First-principles data

## BeFe₄SiTiW (space group I4₁md, no. 109)
r2SCAN meta-GGA results
net spin moment: 0.00 μB per atom

## Ir₉La₄Si₂ (space group P-3m1, no. 164)
r2SCAN+rVV10 results
net spin moment: 0.00 μB per atom

## STa₂ (space group Pbcm, no. 57)
r2SCAN meta-GGA results
net spin moment: 0.00 μB per atom

## Ge₂HoNaTe₄ (space group Pbam, no. 55)
r2SCAN+rVV10 results
remark: 4f moments left out
net spin moment: 0.00 μB per atom

## RbFe6Co14Ga10 (space group P-4m2)
r2SCAN meta-GGA results
remark: the magnetic order is undecided
net spin moment: 1.11 μB per atom

## Zr3TaN4 (space group Cmmm)
r2SCAN meta-GGA results
net spin moment: 0.00 μB per atom

## Na14LiCuSi16O16N16 (space group P1)
r2SCAN meta-GGA results
net spin moment: 0.00 μB per atom

## Al₂Hg₃Li₂Mg₂S₉ (space group P1, no. 1)
r2SCAN+rVV10 results
net spin moment: 0.00 μB per atom

## NaPd4 (space group I4/m)
r2SCAN meta-GGA results
net spin moment: 0.19 μB per atom

## B₈Ni₂Ru₁₈Ti₉ (space group P4/mbm, no. 127)
r2SCAN meta-GGA results
remark: the magnetic order is undecided
net spin moment: 0.10 μB per atom

## Ni2PtSi6 (space group Immm)
DFT-LDA results
net spin moment: 0.00 μB per atom

## PdPt2As (space group Cmcm)
r2SCAN meta-GGA results
net spin moment: 0.00 μB per atom

## Au₃Ir₁₀Ni₅ (space group P-3m1, no. 164)
r2SCAN meta-GGA results
remark: the magnetic order is undecided
net spin moment: 0.22 μB per atom

## KMg₄SbTe₃ (space group P-3m1, no. 164)
optB86b-vdW results
net spin moment: 0.00 μB per atom

## Mg₄N₄Ti₃ (space group P-3m1, no. 164)
r2SCAN meta-GGA results
net spin moment: 0.00 μB per atom

## Sc4N3Br (space group P3m1)
r2SCAN meta-GGA results
net spin moment: 0.05 μB per atom

## BaIr4Sb12 (space group Im-3)
r2SCAN meta-GGA results
net spin moment: 0.00 μB per atom

## Pt₅ScSi (space group P4/mmm, no. 123)
DFT (PBEsol) results
net spin moment: 0.00 μB per atom

## CuMoO4 (space group C2/c)
r2SCAN+U results
net spin moment: 0.17 μB per atom

## Sr4Bi2O9 (space group P21/c)
r2SCAN meta-GGA results
net spin moment: 0.00 μB per atom

## B₄Nb₃Re₂Ti (space group Cmcm, no. 63)
r2SCAN meta-GGA results
net spin moment: 0.00 μB per atom

## H₂MgO₄Pt (space group P4₂/m, no. 84)
r2SCAN meta-GGA results
net spin moment: 0.00 μB per atom

## N₆Sc₅Ti₄ (space group P-1, no. 2)
r2SCAN meta-GGA results
net spin moment: 0.00 μB per atom

## BaCaO₄Si (space group P3m1, no. 156)
r2SCAN meta-GGA results
net spin moment: 0.00 μB per atom

## BiO₄Ti₂ (space group Cc, no. 9)
r2SCAN meta-GGA results
net spin moment: 0.00 μB per atom

## SD-Li₂NO₂P
r2SCAN meta-GGA results
net spin moment: 0.00 μB per atom

## BLiS₂ (space group I-42d, no. 122)
r2SCAN meta-GGA results
net spin moment: 0.00 μB per atom

## NaHf5Zr4Al6C12Bi2 (space group P-3m1)
r2SCAN meta-GGA results
net spin moment: 0.00 μB per atom

## AlRbSe₂ (space group C2/c, no. 15)
r2SCAN+rVV10 results
net spin moment: 0.00 μB per atom

## Au₃Te₄Tl₄ (space group C2/m, no. 12)
r2SCAN+rVV10 results
net spin moment: 0.00 μB per atom

## AgO₃W (space group Pm-3m, no. 221)
r2SCANh results
net spin moment: 0.05 μB per atom

## La₂Pd₂S₅ (space group P4₂/m, no. 84)
r2SCAN+rVV10 results
net spin moment: 0.00 μB per atom